First-principles data

According to r²SCAN on HSE06 geometries, Cu on In's site in bixbyite In2O3 (space group Ia-3) (charge 0, spin 1, on the In site with 6 O at a mean 2.18 Å, about S6 symmetry, nucleus: In with 6 O at 2.18 to 2.19 Å, 5.07 Å from the atom with the most spin, mean of 6 alike) (remark: the isotropic part lacks core polarization) has an indium-115 isotropic HFC constant of -3.46 MHz and an anisotropic ¹¹⁵In hyperfine interaction constant b (A∥ = a + 2b) of 0.10 MHz.